HSE run on monoclinic As₂Se₃, carbon interstitial defect finished: shortest C–Se bond length, q = +2 = 1.81 Å, shortest C–Se bond length, q = 0 = 1.77 Å, shortest C–Se bond length, q = -1 = 1.82 Å, shortest C–As bond length, q = -2 = 1.86 Å
DD-RSH-CAM run on zincblende ZnSe in F-43m, No. 216, substitutional carbon on the zinc site (remark: this charge state isn't settled) finished: shortest C–Se bond length, q = -1 = 1.94 Å, off-centre displacement of the C atom at charge -1 = 1.56 Å, shortest C–Se bond length, q = -2 = 1.94 Å, off-centre displacement of the C atom at charge -2 = 1.81 Å, shortest C–Se bond length, q = -3 = 1.87 Å, off-centre displacement of the C atom at charge -3 = 2.74 Å
DD-RSH-CAM run on cristobalite-like GeSe₂ in I-42d, No. 122, carbon interstitial defect finished: shortest C–Se bond length, q = +2 = 1.79 Å, shortest C–Se bond length, q = 0 = 1.74 Å, shortest C–Se bond length, q = -1 = 1.80 Å, shortest C–Se bond length, q = -2 = 1.81 Å
HSE run on 2H-MoSe₂ in P6₃/mmc, No. 194, substitutional carbon on the molybdenum site finished: shortest C–Se bond length, q = +1 = 1.97 Å, off-centre displacement of the C atom at charge +1 = 0.90 Å, shortest C–Se bond length, q = 0 = 1.91 Å, off-centre displacement of the C atom at charge 0 = 1.27 Å, shortest C–Se bond length, q = -1 = 1.97 Å, off-centre displacement of the C atom at charge -1 = 0.84 Å
r2SCAN+rVV10 run on Ge₄Se₃S in P-1, No. 2, substitutional carbon on the germanium site, an ordered alloy, on the 2i site with 3 Se neighbours at a mean 2.55 Å finished: shortest C–Se bond length, q = +2 = 1.86 Å, off-centre displacement of the C atom at charge +2 = 1.22 Å, shortest C–Se bond length, q = +1 = 1.91 Å, off-centre displacement of the C atom at charge +1 = 1.04 Å, shortest C–Se bond length, q = 0 = 2.01 Å, off-centre displacement of the C atom at charge 0 = 0.61 Å
HSE run on hexagonal CdSe, substitutional carbon on the selenium site finished: shortest C–Se bond length, q = +3 = 1.73 Å, off-centre displacement of the C atom at charge +3 = 0.44 Å, shortest C–Se bond length, q = +2 = 1.83 Å, off-centre displacement of the C atom at charge +2 = 2.50 Å, shortest C–Cd bond length, q = 0 = 2.26 Å, off-centre displacement of the C atom at charge 0 = 0.05 Å
HSE run on orthorhombic Sb2Se3 in Pnma, C on Sb's site, on the 4c site with 5 Se neighbours at a mean 2.84 Å finished: shortest C–Se bond length, q = +1 = 1.84 Å, off-centre displacement of the C atom at charge +1 = 1.35 Å, shortest C–Se bond length, q = 0 = 1.87 Å, off-centre displacement of the C atom at charge 0 = 1.20 Å, shortest C–Se bond length, q = -1 = 1.90 Å, off-centre displacement of the C atom at charge -1 = 0.91 Å